Computed values

a-SiO2 (4.1 OH/nm²), reaction [C2H3O2]* + Mo(NMe2)4 → NMe2* + [C2H3O2]Mo(NMe2)3 (Mo(NMe2)4 = tetrakis(dimethylamido)molybdenum) at a full inhibitor layer of acetic acid (bound by AcOH + OH* → C2H3O2* + H2O; 3.4 per nm²), less one molecule per cell,, 1.45 nm² cell / optB88-vdW//r2SCAN+rVV10 (remark: not checked against measurements; from a constrained structure, not a true saddle; one patch of a glass that a learned potential made; the slab has a lower form) / ETS relative to the separated reactants: -0.24 eV / activation barrier relative to the adsorbed state: 0.74 eV
clean Ru(0001) surface, reaction C2H3O2* + H2O → AcOH + OH* at a full inhibitor layer of acetic acid (bound by AcOH → C2H3O2* + ½ H2; 7.6 per nm²), 1.57 nm² cell / rev-vdW-DF2//r2SCAN+rVV10 (remark: r2SCAN+rVV10 missed its lab check on layers' densities and losses) / ETS relative to the separated reactants: 0.79 eV / ΔE, separated reactants → adsorbed products: 0.65 eV / overall reaction energy, separated reactants to separated products: 1.38 eV / byproduct desorption energy, E_des: 0.73 eV
clean Mo(110) surface, reaction MoOF4 → MoOF3* + F* at a full inhibitor layer of butanethiol (bound by BuSH → C4H9S* + ½ H2; 5.9 per nm²), less one molecule per cell,, 1.54 nm² cell / optB88-vdW//r2SCAN+rVV10 (remark: not checked against measurements; the inhibitors move aside, over an unknown barrier; the top may be a constrained point on the way into the layer) / ETS relative to the separated reactants: -1.00 eV
bare Cu(111), reaction MoO2Cl2 → MoO2Cl* + Cl* at a full inhibitor layer of 3-hexyne (bound by hexyne → C6H9* + ½ H2; 2.7 per nm²), 1.48 nm² cell / rev-vdW-DF2//r2SCAN+rVV10 (remark: not checked against measurements) / ETS relative to the separated reactants: -0.79 eV / increase in TS energy caused by the inhibitor, relative to the uninhibited surface, each at its best site: -0.03 eV / ΔE, separated reactants → adsorbed products: -0.78 eV